r2SCAN with HSE06 band edges run on NbN on InGaP2(001) (remark: this method failed a lab check: a barrier's change between two contacts on one III–V crystal; this method failed a lab check: a barrier's change between two nitrides or other such compounds on Si or Ge) finished: electron barrier = 1.04 eV, hole barrier = 0.69 eV